Simulation summary

crystal  symmetry  functional  formation energy per atom [eV atom⁻¹]
PdRb2Cl2F4  I4/mmm  r2SCAN meta-GGA  -2.0